Simulation summary

Q: What does r²SCAN+rVV10 with HSE06 band edges give for the B₆P(10-11) [R-3m]/MgH₂(100) [P4₂/mnm] interface?
A: The hole barrier from B₆P into MgH₂ is 1.64 eV and the electron barrier from MgH₂ into B₆P is -0.0352 eV.

Q: What does r²SCAN+rVV10 with HSE06 band edges give for the Rb₂PtC₂(10-10) [P-3m1]/La₃TaO₇(100) [Cmcm] interface?
A: The hole barrier from Rb₂PtC₂ into La₃TaO₇ is 1.73 eV and the electron barrier from La₃TaO₇ into Rb₂PtC₂ is -1.71 eV.